the reaction AlH2* → AlH* + H* on Al/Co-terminated CoAl(110) / rev-vdW-DF2 (remark: this method missed its lab check) / activation barrier relative to the adsorbed reactant 0.03 eV
the reaction Al(Me-amd)(CH3)* → Al(CH3)* + Me-amd* on Al/Sc-terminated Al3Sc(111), Me-amd: N,N'-dimethylacetamidinate / rev-vdW-DF2 (remark: DFT didn't follow the whole path) / Al-N separation at the saddle point for the dissociating bond 2.00 Å / ν‡ (magnitude of the imaginary frequency, fixed slab) 116 cm-1 / net adsorbate charge at the transition state from Bader analysis -0.58 e / ZPVE correction to the forward barrier height 0.00 eV
D022 NbAl$_3$ / rev-vdW-DF2 / average volume per atom 16 Å3/atom
0°-aligned WS$_2$/WS$_2$ bilayer (bottom layer AbA, top layer BcB), stacking written from the bottom layer up, anion sites capitalized / optB86b-vdW (remark: not checked against measurements) / E$_v$ vs. top-surface vacuum level -5.552 eV / E$_{CBM}$ w.r.t. the vacuum above the top surface -4.103 eV
gas-phase ion-pair formation e⁻ + AlMe2(SiH3) → AlMe(SiH3)⁺ + CH3⁻ + e⁻ / PBE0-D3(BJ)//ωB97X-D3(BJ) (remark: not checked against measurements) / thermochemical threshold at 0 K 9.64 eV
low quartz (SiO$_2$), Cr$_{\mathrm{Si}}$ / G₀W₀@r2SCAN + r2SCAN relaxation energies (remark: less sure for a partly filled d or f shell; an unsure finite-size correction; the carriers may be the host's own; a charge may not be stable; the host's gap may be too narrow; not converged with the cell's size; not checked against measurements) / (2+/1+) charge transition level above the VBM 1.21 eV
β-Si$_3$N$_4$(0001) with NH$_2$ and NH coverages of 6.0 and 6.0 nm⁻², etch step (*N)2ZrF2 + H2O(g) → (*N)ZrF2(OH) + *NH (H2O breaking the Zr-N back bond; once the site has reacted with 1 HF; Zr in place of the reacting Si atom; the site also has a dative bond to *NH; the site also has a dative bond to *NH2), 1.50 nm² supercell / rev-vdW-DF2//r2SCAN+rVV10 (remark: not checked against measurements; other bonds change too) / relative energy of the product at the best site found (separated reactants as zero) -0.88 eV
SiO$_2$/Si(001) (model 2), regular Si-Si bond with added H (charge 0; spin moment 1 μB; 1.8 Å into the Si from the interface; nearest its centre are Si at 0.9 Å, Si at 2.3 Å and H at 2.6 Å) in a stack / PBEsol on HSE06 geometries (remark: atoms' shifts narrowly missed their lab check; one small model of the interface; atoms move off their sites; the passivant doesn't stay bonded at the defect; the named bond stays whole, and another breaks) / defect-induced Si 2p BE shift in the initial-state approximation (one atom, 3.3 Å from the defect center) -0.01 eV / defect-induced O 1s BE shift in the initial-state approximation (one atom, 3.5 Å from the defect center) -0.39 eV / defect-induced Si 2p BE shift in the initial-state approximation (one atom, 3.6 Å from the defect center) -0.70 eV / defect-induced Si 2p BE shift in the initial-state approximation (one atom, 3.7 Å from the defect center) -0.03 eV / defect-induced Si 2p BE shift in the initial-state approximation (one atom, 4.0 Å from the defect center) -0.01 eV / defect-induced Si 2p BE shift in the initial-state approximation (one atom, 4.2 Å from the defect center) -0.18 eV
low-density non-crystalline InGaZnO$_4$ (mass density 5.53 g/cm³), Zn atom (bonded to 3 O; to 4 O without the defect; 2.45 Å from the defect) at an O vacancy (charge 0; the missing O was bonded to 2 Ga and 3 Zn; nearest metals Zn at 1.7 Å, Ga at 1.7 Å, Ga at 2.3 Å, Zn at 2.4 Å and Zn at 2.5 Å) / LAK on r2SCAN geometries (remark: such values missed their lab check; a learned potential made the glass) / C_Q(⁶⁷Zn) -48.7 MHz
Pca2_1 HfO$_2$ (001) slab in vacuum (5 cation layers), bare slab, polar direction along c, face labels follow the polarization of the bulk-truncated structure / LDA on r2SCAN+rVV10 geometries (remark: not checked against measurements; the film left that phase as it relaxed, and what it became depends on the search) / surface excess energy per unit area relative to the parent crystal, averaged over both sides 1.984 J m-2 / excess energy over the monoclinic bulk crystal (space group P21/c) 697.6 meV per cation / vacuum level step across the film (positive-polarization side minus negative-polarization side) -0.02 eV
reaction Ir(Me-amd)(CO)2(g) + 1/2 H2O2(g) → Ir(s) + CH3NC(CH3)NCH2(g) + 2 CO(g) + H2O(g), Me-amd: N,N'-dimethylacetamidinate / ωB97M(2) with measured sublimation enthalpies (remark: the same calculation in ωB97M-V missed its lab check) / ΔH$_r$ at 298 K 0.71 eV
interstitially incorporated Ru in amorphous Al$_2$SiO$_5$, q = +1, E$_F$ = E$_g$/2 above the VBM, average of the lowest-energy sites of all cells / r²SCAN (remark: not checked against measurements; a learned potential made the glass) / solution energy with respect to elemental bulk Ru 3.69 eV / insertion energy relative to an isolated Ru atom -2.59 eV
aqueous reaction Zr(OH)$_3$-NH$_2$ + F⁻ (Zr–N cleavage, cluster model of an oxidized Zr nitride surface), 3 additional explicit H₂O, etchant at 1 mol L⁻¹, path starting with binding of the new group at the metal center / DLPNO-CCSD(T)/CBS//B3LYP-D4 plus ωB97M-V/SMD solvation (remark: this method missed its lab check; includes the metal's uptake of water; the metal may hold too few waters) / ΔG$_{RC}$ relative to isolated reactants (T = 25 °C) -62.0 kJ mol⁻¹ / free energy of the Zr–F bond-forming transition state TS1 relative to the isolated reactants at 25 °C -22.2 kJ mol⁻¹ / relative free energy of the pre-cleavage intermediate carrying a new non-aqua ligand on the metal (25 °C, sum of isolated reactants set to zero) -96.0 kJ mol⁻¹ / Gibbs energy at 25 °C of the second transition state, where the zirconium–nitrogen bond breaks, referenced to infinitely separated reactants -53.0 kJ mol⁻¹ / product-complex free energy at 25 °C, referenced to the free reactants -82.6 kJ mol⁻¹
interstitial O in amorphous In-Ga-Zn oxide (In:Ga:Zn = 3:2:1), at a site where it rests at charge 0 as a peroxide ion, with O bonded to Ga at 1.93 Å, In at 2.28 Å, and O bonded to In at 2.25 Å / HSE06 (remark: a learned potential made the glass; not checked against measurements, and a related check on crystals missed; a single hole may be bound too weakly; one site in one model; a lower form of another sort isn't counted) / (1−/2−) charge transition level below the CBM 1.69 eV / (1−/2−) charge transition level above the VBM 0.81 eV
a shorted capacitor of polar (Pca21) Hf0.5Zr0.5O2 (001) between C-ended TaC(111) electrodes, 8 cation planes thick, ordered alloy, rock-salt TaC strained to fit the film, single domain, polarization counted from cubic fluorite / r2SCAN+rVV10 (remark: not checked against measurements; an electrode reconstructed; an interface reacted) / fraction of the bulk out-of-plane polarization retained at the center of the film 110 %
tin cluster (n = 3) on a bare AlN(10-10) substrate, most stable configuration found, no reaction with the surface / r2SCAN+rVV10 (remark: this method missed its lab check) / average adatom–adatom binding energy per atom of the cluster, isolated-adatom reference (positive = attractive) 0.51 eV / E$_{detach}$ (one atom to an isolated adatom) 0.93 eV / per-atom atomisation energy of the adsorbed cluster into gas-phase atoms, leaving the clean slab 3.36 eV
strontium substituted on the hafnium site at the 180° domain wall on (100) in ferroelectric Pca2_1 Hf$_{0.5}$Zr$_{0.5}$O$_2$, with the tetragonal pattern reversed and the polar layers in register, cations ordered in planes that alternate along c, charge -2, defect at (0, 0, 0) of the non-polar parent's cell, one defect per 51 Å² of wall, wall moving with oxygen crossing the cation plane / PBEsol on r2SCAN+rVV10 geometries (remark: not checked against measurements) / energy barrier for moving the defect-free domain wall over the same wall area 0.116 eV
interstitial H near the interface of SiO2 on the polar faces of Al0.25Ga0.75N, 4.8 Å into the Al0.25Ga0.75N from interface 2, the N face, (000-1), of Al0.25Ga0.75N against SiO2, bonded to 1 N at charge +1, bonded to 2 Al + 1 Ga at charge -1 / HSE06 (remark: one site in one model; a metastable level; this method missed its lab check) / position of the vertical 0 → -1 level above the top of the valence band of Al$_{0.25}$Ga$_{0.75}$N 3.21 eV / energy gained by relaxing the defect in charge state -1 from the geometry of charge state 0 1.32 eV / position of the vertical -1 → 0 level above the top of the valence band of Al$_{0.25}$Ga$_{0.75}$N 0.83 eV / energy gained by relaxing the defect in charge state 0 from the geometry of charge state -1 1.06 eV / ΔQ (0/-1) 2.2 amu^½ Å
polar Pca2₁ phase of Hf$_{0.5}$Zr$_{0.5}$O$_2$ with 6.25 cat.% Gd and compensating vacancies on 1.56% of O sites, (001) thin film, in-plane biaxial strain -2%, one Hf$_{15}$Zr$_{15}$Gd$_2$O$_{63}$ quasirandom supercell, homogeneous ferroelectric switching along the Pbcm path in which O²⁻ penetrates the cation planes / PBEsol (remark: not checked against measurements) / energy barrier to polarisation reversal, ΔE$_b$ 132.6 meV per formula unit / E$_{reversed}$ − E$_{initial}$ (dopants fixed in place) 2.7 meV per formula unit / spontaneous polarisation along c, taken as half the switched charge 65.6 μC cm⁻²
HNEt2 adsorbed on hydroxylated monoclinic ZrO2(-111), with 4.5 bridging OH per nm², coverage 0.75 per nm², intact / RPBE-D3//r2SCAN+rVV10 (remark: not checked against measurements) / E$_{slab}$+ads − E$_{slab}$ − E$_{ads}$,free -1.22 eV
the gas-phase reaction HfCl(NH2)3 → Hf(NH2)3 + Cl / PBE0-D3(BJ) (remark: not checked against measurements) / BDE at 298 K 522.8 kJ mol⁻¹ / reaction entropy at 298 K and 1 bar 135 J/(mol K)
halite-type Al$_{0.67}$Sc$_{0.33}$N with boron replacing 16.7% of the host cations, no applied stress, one SQS realization with cell contents Al$_{24}$Sc$_{16}$B$_8$N$_{48}$ / r2SCAN+rVV10 (remark: not checked against measurements) / lattice constant a 4.249 Å
amorphous oxide with a metal composition of In:Ga:Zn = 10:1:1, O atom (bonded to 3 In and 1 Ga; 3.67 Å from the defect) at interstitial H (charge -1; as a hydroxyl; nearest metals Ga at 2.4 Å, In at 2.4 Å, Zn at 2.6 Å, In at 2.8 Å and In at 3.1 Å) / HSE06 on r2SCAN geometries (remark: such values missed their lab check; a learned potential made the glass; metals trap two of the electrons, and in HSE06 such forms are almost never as stable as charge +1; includes a lasting rearrangement of the glass) / ¹⁷O QCC (C_Q) -1.98 MHz
Ru, vacancy-assisted diffusion of substitutional Sn on Ru sites, path: the lowest for long-range travel / PBEsol (remark: a rival form or path lies close; this method missed its lab check) / migration volume ΔV$_m$ = ∂E$_m$/∂P 2.7 Å³ / dE_m/dε for in-plane biaxial strain, (001) plane (ε > 0 in tension) -66 meV/% / (∂E$_m$/∂ε)_min over orientations, uniaxial stress along [100], tension positive -68 meV/% / max. dE_m/dε over orientations (uniaxial stress ∥ [100], tensile ε > 0) 63 meV/%